{"compound": "arsenic(III) oxide", "space_group": "No. 4", "method": "r²SCAN+D4", "lowest zone-centre optical mode frequency [cm-1]": 32, "highest optical phonon frequency for q → 0 including the nonanalytic term [cm-1]": 842, "out-of-plane static dielectric constant": 5.14}
{"compound": "SrW31", "space_group": "Fm-3m", "method": "r²SCAN", "lowest zone-centre optical mode frequency [cm-1]": 115, "highest Γ-point phonon frequency without LO–TO splitting [cm-1]": 250}